Simulation summary

According to TPSS, Cr2CN (Ama2) has a density of states within about 0.4 eV of the Fermi level of 0.526 states/eV per atom. At the BEEF-vdW level, monoclinic Sc₆Co₃AsP₂ (C2) (at 7.5 GPa) shows a density of states within about 0.4 eV of the Fermi level of 0.683 states/eV per atom. At the PBEsol level, monoclinic CrPd₂ (P2₁/m) (+1.2% biaxial strain in the (001) plane) shows a density of states within about 0.4 eV of the Fermi level of 1.125 states/eV per atom, a largest spin moment on one atom of 2.804 μB, an energy relative to the unstrained cell of 2.733 meV/atom and a mean in-plane stress, positive in tension of 2.498 GPa. At the HSE06 level, thiospinel CuRh₂S₄ (remark: doubtful: the average over energy may be far from the value at the Fermi level itself, and can even change the other way) shows a density of states within about 0.4 eV of the Fermi level of 0.395 states/eV per atom. At the SCAN+rVV10 level, tetragonal Hf₈GaN₄ (I4/m) shows a density of states within about 0.4 eV of the Fermi level of 0.447 states/eV per atom. At the WC level, CrAu2 (I4/mmm) shows a density of states within about 0.4 eV of the Fermi level of 0.692 states/eV per atom and a largest spin moment on one atom of 3.267 μB. According to LDA, Ta2Sn3Te10 (P-3m1) (+3% biaxial strain in the (0001) plane) has a density of states within about 0.4 eV of the Fermi level of 0.609 states/eV per atom. According to PBEsol+D3(BJ), monoclinic Au₂GeO₃ (P2₁/m) has a density of states within about 0.4 eV of the Fermi level of 0.160 states/eV per atom. At the rev-vdW-DF2 level, tetragonal Y₆Cu₂ZnAg₃ (I4mm) shows a density of states within about 0.4 eV of the Fermi level of 0.837 states/eV per atom. According to r2SCAN, orthorhombic Ta₄V₂Ge₅ (Ibam) has a density of states within about 0.4 eV of the Fermi level of 0.543 states/eV per atom. At the r2SCAN level, orthorhombic YAgAl (Pnma) shows a density of states within about 0.4 eV of the Fermi level of 0.544 states/eV per atom, a shear modulus (Hill average) of 46.28 GPa, a Young's modulus (Hill average) of 116.7 GPa, an energy relative to the Imm2 structure of 19.21 meV/atom, a Poisson's ratio (Hill average) of 0.261 and a longitudinal speed of sound in a polycrystal of 4.978 km/s. At the PBEsol level, MnCu14Ge (P4/mmm) shows a density of states within about 0.4 eV of the Fermi level of 0.382 states/eV per atom, a spin polarisation near the Fermi level of -16.68 %, a shear modulus (Hill average) of 50.22 GPa, a Young's modulus (Hill average) of 136.3 GPa, an elastic constant C11 of 246.5 GPa and an elastic constant C12 of 85.92 GPa. According to HSE06, tetragonal Ta₈Co₂AlGa (P422) (-3% biaxial strain in the (001) plane, other dimensions held) has a density of states within about 0.4 eV of the Fermi level of 0.546 states/eV per atom, an energy relative to the unstrained cell of 50.45 meV/atom and a mean in-plane stress, positive in tension of -17.53 GPa. According to HSE06, monoclinic FeCoPd₄Ni₁₀ (C2/m) (+1% uniaxial strain along [010], other dimensions held) has a density of states within about 0.4 eV of the Fermi level of 0.323 states/eV per atom, a spin polarisation near the Fermi level of -34.13 % and a largest spin moment on one atom of 3.411 μB. According to rMS-RPBEl, tetragonal Nb₆ON₅ (I4/mmm) has a density of states within about 0.4 eV of the Fermi level of 0.576 states/eV per atom. According to AM05, Ag4Al3GaTe8 (Cm) has a density of states within about 0.4 eV of the Fermi level of 0.095 states/eV per atom.